Calculated properties

ωB97M-V//ωB97X-D3(BJ) gives NbCl5(thf) → NbCl4(thf) + Cl in the gas phase (thf: tetrahydrofuran) (remark: not checked against measurements) a bond dissociation energy at 0 K of 2.72 eV. r2SCAN-D4//ωB97X-D3(BJ) predicts that the gas-phase dissociation WCl4(OiPr)2 → WCl4(OiPr) + OiPr (remark: not checked against measurements) has a bond dissociation energy at 0 K of 3.17 eV. CCSD(T)//ωB97X-D3(BJ) predicts that the gas-phase dissociation AlMe2(acac) → AlMe2 + acac (acac: acetylacetonato) (remark: not checked against measurements) has a bond dissociation energy at 0 K of 5.95 eV. B2GP-PLYP-D3(BJ)//ωB97X-D3(BJ) gives the gas-phase dissociation SiMe3(hfac) → SiMe3 + hfac (hfac: hexafluoroacetylacetonato) (remark: not checked against measurements) a bond dissociation energy at 0 K of 4.76 eV. r2SCAN-D4//ωB97X-D3(BJ) predicts that the gas-phase dissociation Pt(MeCp)Me2(NH2) → Pt(MeCp)Me2 + NH2 (remark: not checked against measurements) has a bond dissociation energy at 0 K of 2.05 eV. CCSD(T)//ωB97X-D3(BJ) predicts that the gas-phase dissociation TaCl3(OEt) → TaCl2(OEt) + Cl (remark: not checked against measurements) has a bond dissociation energy at 0 K of 4.13 eV. CCSD(T)//ωB97X-D3(BJ) predicts that the gas-phase dissociation ScCl3(NCMe) → ScCl3 + MeCN (NCMe: acetonitrile) (remark: not checked against measurements) has a bond dissociation energy at 0 K of 1.49 eV.